First-principles data

rhombohedral Mg4Zn3O7 [R-3m] (R-3m ordering, 43% unlike pairs) was studied in GGA-PBEsol, where its energy difference ΔE with respect to the R-3m arrangement having 14% dissimilar-atom pairs equals -2.728 meV/atom.